The reaction O-H* + PO(OMe)3 → O-PO(OMe)2* + MeOH (first ligand exchange) on α-cristobalite SiO<sub>2</sub>(101) with 4.9 single Si-OH groups per nm² (1.63 nm² surface cell) was studied in r²SCAN+rVV10 (remark: this method missed its lab check on barriers), where its activation barrier (from the adsorbed state) equals 1.90 eV, its transition-state energy (relative to the separated reactants) equals 0.73 eV and its reverse barrier (from the adsorbed products) equals 1.82 eV.